First-principles data

Compound	Symmetry	System	Theory	Remark	low-frequency dielectric constant
AgCu2PS4	Pmn21	-0.8% biaxial strain in the (001) plane	DFT (PBEsol)	doubtful	10.8
Li2SrSe2	P-3m1	-	DFT (PBEsol)	-	9.4